When the band of the antisymmetric Hf-Cl stretch of Cl bonded to Hf (one mode per cell) at the reacting site before the step O-H* + O-HfCl3* → (O)2HfCl2* + HCl (earlier: HfCl4 binds at O-H and loses Cl as HCl) on amorphous SiO2 with 4.1 OH per nm² (1.5 nm² cell) is calculated with rev-vdW-DF2 (remark: one small patch, and a learned potential made the glass), the d_avg of the bonds involved in the stretching mode is 2.395 Å. We ran ωB97X-D3(BJ) on gaseous MoOCl(NEtMe)⁺ (doublet, cation of: chloro(ethylmethylamido)oxomolybdenum) and found that its net Hirshfeld charge on the Mo atom is 0.92 e, its net Hirshfeld charge on the O atom is -0.22 e, its net Hirshfeld charge on the Cl atom is -0.07 e, its Hirshfeld charge of the ethylmethylamido group is 0.36 e, its unpaired spin population on molybdenum from Hirshfeld analysis is 1.07 and its unpaired spin population on oxygen from Hirshfeld analysis is -0.01. When the aqueous cleavage of the Si-Si bond of Si(OSiH3)(SiH3)2-SiH3 (a cluster model of silicon under its native oxide) by HF (3 additional explicit water molecules, 1 M etchant, associative mechanism) is calculated with LC-ωPBE-D3(BJ)/SMD//B3LYP-D4 (remark: this method missed its lab check), the free energy of the pre-reaction complex with respect to the isolated reactants at 25 °C is 29.4 kJ mol⁻¹, the free energy of TS1 with respect to the isolated reactants at 25 °C (Si–F formation with 2 H transfers) is 69.0 kJ mol⁻¹, the ΔG(INT) vs. separated reactants (adduct, 25 °C) is 58.1 kJ mol⁻¹, the ΔG(TS2) vs. separated reactants (Si–Si cleavage, 2 H transfers, 25 °C) is 111.2 kJ mol⁻¹ and the product-complex free energy at 25 °C, referenced to the free reactants is -58.0 kJ mol⁻¹. When the 90° Shockley partial dislocation on the basal plane in ZnO (P6₃mc, No. 186) (b = 1/3⟨1-100⟩, ξ ∥ ⟨11-20⟩, gliding on (0001), best core geometry from the search, dipole configuration under periodic boundary conditions, core spacing 15 Å) is calculated with dielectric-dependent r²SCAN hybrid on r²SCAN geometries (remark: the same calculation in HSE06 missed its lab check; the cell has little or no gap, so it may not be converged; an electronic state is unsure), the highest occupied level relative to the bulk VBM, over both cores (bulk band gap 3.36 eV) is 2.01 eV and the lowest empty electronic level of the two cores, referenced to the bulk Ev (Eg,bulk = 3.36 eV) is 2.59 eV. We ran RPBE on r²SCAN geometries on interstitial Si in TiB2 (P6/mmm) (remark: not checked against measurements; may not be converged with the cell's size; it pushes an atom of B off its site) and found that its dissolution energy of Si, referenced to bulk Si is 8.12 eV. When a boron-for-arsenic substitution in zincblende AlAs (F4̄3m, No. 216) is calculated with HSE06, the trap level Et − Ev (0/-1) is 0.35 eV, the trap depth Ec − Et (0/-1) is 1.74 eV, the trap level Et − Ev (-1/-2) is 0.81 eV and the trap depth Ec − Et (-1/-2) is 1.28 eV. When a regular O atom near the interface of amorphous HfO2 on amorphous InGaZn4O7 (4.0 Å into the amorphous InGaZn4O7 from interface 2, total charge +1, reaction: O-H → H on another O, sought towards the channel's middle) is calculated with r²SCAN + harmonic transition-state theory (remark: one path at one site in one model; only H's modes are counted; no tunnelling; not checked against measurements), the hydrogen/deuterium rate ratio of the forward reaction at 125 °C is 3.8 and the hydrogen/deuterium rate ratio of the forward reaction at 400 °C is 2.4. We ran LAK on r²SCAN geometries on the 18 Ga atoms in amorphous ternary oxide containing indium and gallium in a mole ratio of 3 to 1 (sample 1, generated by quenching, no defect introduced) (remark: such values missed their lab check; a learned potential made the glass) and found that its mean absolute C_Q(⁷¹Ga) (all sites) is 17.6 MHz, its mean absolute ⁷¹Ga quadrupolar coupling constant C_Q over the 8 sites coordinated by 4 O atoms is 20.6 MHz and its mean absolute ⁷¹Ga quadrupolar coupling constant C_Q over the 10 sites coordinated by 5 O atoms is 15.2 MHz.